Computed values

With HSE06, we obtain for CaMgW<sub>2</sub>O<sub>8</sub> in I-4 a formation energy of -2.48 eV per atom.

Calculations on a neutral tantalum vacancy in TaRuCo in P6<sub>3</sub>/mmc (36-atom cell, from the pure elements) with r2SCAN yield an E<sub>form</sub> of 2.41 eV.

Calculations on the (11-20) surface of SrCa2Zn2Ga2 in R-3m (11.2 Å film) with HSE06 yield a calculated VBM–CBM gap of 0.00 eV.

Calculations on the (100) face of Ti<sub>2</sub>NbGe<sub>2</sub> in P4/mbm (6.8 Å film) with HSE06 yield an E<sub>vac</sub> − E<sub>F</sub> of 4.06 eV.

With rVV10, we obtain for neutral interstitial nitrogen in ScHf<sub>3</sub>Te<sub>8</sub> in C2/m (24-atom cell) an average DOS within approximately ±0.4 eV of the Fermi level of 0.395 states/eV per atom.

Calculations on Li substituting for Cu (site 3 of 3) in Y2Cu4SnGe3 in C222 (1 in 12) with HSE06 yield an average DOS within approximately ±0.4 eV of the Fermi level of 0.264 states/eV per atom.

Calculations on Sr6Te2SeI6 in C2/m with HSE06+D3 yield a crystallographic density D<sub>x</sub> of 4.295 g/cm3, a mean distance to the closest neighbouring atom of 3.248 Å, an a of 8.141 Å, a cell length b of 14.10 Å, a lattice constant c of 11.26 Å and a conventional unit cell angle β of 104.0 degrees.

Calculations on the (100) face of HfTiCu<sub>3</sub> in P4/nmm (9.5 Å film) with r2SCAN+SOC yield a calculated VBM–CBM gap of 0.00 eV.